Calculated properties

Crystal  Symmetry  System  experiment  Method  Remark  Result
KNaNb2O6  Pm  -1.5% isotropic strain within the (001) plane  -  r²SCAN  -  strain energy Es 3.735 meV per atom; half-trace of the in-plane stress tensor (compression negative) -3.078 GPa
Al4BAs5  R3m  -  -  PET-OMat-S (machine-learned potential)  -  volume per atom 21.7 A^3/atom
KHBr2  R-3m  -  -  SevenNet-0 (machine-learned potential)  -  frequency of the lowest Γ-point optical mode (negative values denote imaginary frequencies) 47.96 1/cm
SiBr2Cl  C2/m  at 1 GPa  -  evGW@r²SCAN  -  theoretical E_gap 7.41 eV
BaPdSe2O6  C2/c  -  -  GGA-PBEsol  -  theoretical direct gap Eg,dir 2.000 eV
RbKNa2SeS  Imm2  -  -  SevenNet-0 (machine-learned potential)  -  shear sound speed (polycrystalline) 1.911 km/s; θD^el 205.3 K
In3AlTe6  R3  -  -  MS-PBEl  -  near-Fermi-level density of states (DOS, window half-width ≈ 0.2 eV) 0.118 states/eV per atom
TaPO5  P4/nmm  at 20 GPa  -  r²SCAN  without LO-TO splitting  highest phonon wavenumber at q = 0 (without LO–TO splitting) 1294 1/cm
Ir2MgAl  P4/mmm  -  -  BLYP  -  frequency of the lowest Γ-point optical mode (negative values denote imaginary frequencies) 98.81 1/cm
ZnZr2Sn  I4/mmm  -  -  MACE-MPA-0 (machine-learned potential)  without LO-TO splitting  highest phonon wavenumber at q = 0 (without LO–TO splitting) 197 1/cm
GeC  P-6m2  -3% isotropic strain within the (0001) plane  -  r²SCAN  -  theoretical direct gap Eg,dir 2.215 eV
Ga2AlP2Sb  I-4m2  -  -  mBJ  -  theoretical direct gap Eg,dir 1.246 eV
LiYAg2P2  P-3m1  -  -  HSE  -  theoretical E_gap 0.49 eV
PdNiSn  P42/mmc  -  -  PET-OMat-S (machine-learned potential)  -  compression modulus 116 GPa
HfSi2  P6422  -  HfSi2 (Cmcm): band gap 0 eV (metallic, no gap)  HSE  -  theoretical E_gap 0.00 eV
MgHf3N  Pm-3m  -  -  LAK  -  volume per atom 18.0 A^3/atom